Computed values

[PBE+D3(BJ)] trigonal In₃GaTeSe₃ [P3m1, #156], -3.6% uniaxial strain along [1-100], other dimensions held: theoretical VBM–CBM gap = 0.00 eV
[optB88-vdW] monoclinic RuIr₅ [C2/m, #12], -2.4% uniaxial strain along [001]: theoretical VBM–CBM gap = 0.00 eV
[revTPSS] diamond-cubic germanium [Fd3̄m, #227], at 1.5 GPa: theoretical VBM–CBM gap = 0.32 eV
[GGA-PBE] HfTi3AlN3 [P-3m1], -1% uniaxial strain along [0001]: theoretical VBM–CBM gap = 0.00 eV
[GGA-PBE] orthorhombic CdZn₃S₂Te₂ [Amm2, #38], Imm2 order: theoretical VBM–CBM gap = 0.61 eV
[GGA-PBE] In2ScAlO6 [P4/mmm], at 10 GPa: theoretical VBM–CBM gap = 0.00 eV
[GGA-PBEsol] monoclinic In₆Te₇ [P2₁/m, #11]: theoretical VBM–CBM gap = 0.00 eV
[GW (G0W0 from PBE)] GaAlPAs [P3m1], +1% biaxial strain in the (0001) plane, other dimensions held: theoretical VBM–CBM gap = 1.74 eV
[PBEsol+D3(BJ)] hexagonal K₅CuS₃ [P6̄2m, #189], on the lattice of K5NaS3: theoretical VBM–CBM gap = 0.58 eV
[HSE06@PBE] ZB indium(III) phosphide, +2% biaxial strain in the (001) plane, other dimensions held: theoretical VBM–CBM gap = 0.76 eV [expt.: unstrained InP (F-43m): band gap = 1.35 eV (300 K)]
[PBE+D3(BJ)] cotunnite-type calcium hydride [Pnma, #62]: theoretical VBM–CBM gap = 3.02 eV
[GGA-PBE] tungsten telluride, two-dimensional structure, +1.6% biaxial strain in its plane: theoretical VBM–CBM gap = 0.93 eV
[PBE+D3(BJ)] CdI2-type hafnium diselenide, -4.5% biaxial strain in the (0001) plane, other dimensions held: theoretical VBM–CBM gap = 0.00 eV [expt.: unstrained HfSe2 (CdI2 type, P-3m1): band gap = 1.13 eV (indirect, optical absorption)]
[rVV10] monoclinic HfPtTe₄ [P2/m, #10], at 2 GPa: theoretical VBM–CBM gap = 0.00 eV
[B3LYP] trigonal Al₃NP₂ [P3m1, #156], -1.5% biaxial strain in the (0001) plane: theoretical VBM–CBM gap = 1.34 eV
[WC] tetragonal Al₄P₃As [I4̄2m, #121], +1% biaxial strain in the (001) plane: theoretical VBM–CBM gap = 1.28 eV